Calculated properties

trigonal CdHgSSe (space group P3m1, trigonal), neutral Se antisite on the Hg site, 36-atom cell, μ_i = μ_i(pure element) by PET-MAD-S 1.6+D3(BJ) (machine-learned potential) -> defect formation energy 1.9 eV
trigonal NbWSe2S2 (space group P3m1, trigonal), neutral Se-site vacancy (next to 3 W), 24-atom cell, μ_i = μ_i(pure element) by PBE+D3(BJ) -> defect formation energy 3.3 eV
rhombohedral Ga3AlO6 (space group R3, rhombohedral), neutral Al antisite on the Ga site (site 3 of 3), 40-atom cell, μ_i = μ_i(pure element) by PBE -> defect formation energy -2.9 eV
rhombohedral SnP3 (space group R-3m, rhombohedral), neutral Sn antisite on the P site, 32-atom cell, P-rich growth conditions by PBE -> defect formation energy 0.6 eV
W3MoO12 (space group P4), neutral O vacancy (site 4 of 6), 32-atom cell, from the pure elements by PBEsol -> defect formation energy 2.9 eV
tetragonal Ti3NbN4 (space group P4/mmm, tetragonal), neutral N-site vacancy (next to 4 Nb and 2 Ti), 32-atom cell, μ_i = μ_i(pure element) by r2SCAN (remark: doubtful: it includes the strain energy of another functional's geometry) -> defect formation energy 1.8 eV
InGa2AlSb4 (space group Pmm2), neutral Sb vacancy (next to 2 Ga and 2 In), under -1.6% of biaxial strain in the (001) plane ({001} on the underlying tetragonal axes), 32-atom cell, from the pure elements by PET-OMAD-S (machine-learned potential) -> defect formation energy 2.2 eV
monoclinic Ga5As3Sb2 (space group Cm, monoclinic), neutral Sb antisite on the As site (site 1 of 3), 30-atom cell, μ_i = μ_i(pure element) by PBEsol -> defect formation energy 0.4 eV
trigonal SnGe (space group P-3m1, trigonal), neutral Ge-site vacancy (next to 1 Ge and 3 Sn), 32-atom cell, Ge-rich growth conditions by SevenNet-0 (machine-learned potential) -> defect formation energy 0.7 eV
rhombohedral InGaS2 (space group R3m, rhombohedral), neutral In-site vacancy, 28-atom cell, μ_i = μ_i(pure element) by MACE-MPA-0 (machine-learned potential) (remark: doubtful: it includes the strain energy of another functional's geometry) -> defect formation energy 2.1 eV
Al3GaN4 (space group Pm-3m), neutral N vacancy (next to 6 Al), 32-atom cell, from the pure elements by PET-OMat-S (machine-learned potential) -> defect formation energy 4.5 eV
In2AlAs3 (space group I-4m2), neutral In vacancy, 30-atom cell, from the pure elements by WC (remark: doubtful: it includes the strain energy of another functional's geometry) -> defect formation energy 3.4 eV
monoclinic Al6Sb5As (space group Pm, monoclinic), neutral Sb-site vacancy (site 2 of 5), 24-atom cell, μ_i = μ_i(pure element) by PET-OMat-S (machine-learned potential) -> defect formation energy 3.3 eV
Cu6SnGe (space group Pmm2), neutral Sn vacancy, 32-atom cell, from the pure elements by SevenNet-l3i5 (machine-learned potential) -> defect formation energy 1.4 eV
tetragonal Co3NiSi8 (space group I4/mmm, tetragonal), neutral native Ni interstitial, 24-atom cell, μ_i = μ_i(pure element) by LDA -> defect formation energy 0.0 eV
monoclinic Pb2ZrTiO6 (space group Cm, monoclinic), neutral O-site vacancy (next to 2 Zr), 30-atom cell, μ_i = μ_i(pure element) by PBEsol -> defect formation energy 5.2 eV